Computed values

low-density non-crystalline InGaZnO$_{4}$ (mass density 5.24 g/cm³), O atom (bonded to 2 In and 2 Zn; to 2 In and 1 Zn without the defect; 3.51 Å from the defect) at an O vacancy holding one H (charge +1; as H on metal; the missing O was bonded to 1 In, 1 Ga and 1 Zn; nearest metals Ga at 1.5 Å, Zn at 2.4 Å, In at 3.3 Å, Zn at 3.4 Å and Zn at 3.4 Å)
functional: LAK on r2SCAN geometries
remark: such values missed their lab check; a learned potential made the glass
¹⁷O quadrupolar coupling constant C_Q: 3.48 MHz